Simulation summary

Ti on Al's site in zinc-blende AlAs [F-43m] (net spin 0 μB at charge +1 and 1 μB at charge 0) was studied in DD-r2SCAN (remark: such values missed their lab check), where its luminescence band width at 0 K for capture of an electron by the defect with charge +1 equals 0.17 eV and its photoluminescence linewidth at 0 K for recombination of a valence-band hole with the defect in charge state 0 equals 0.17 eV.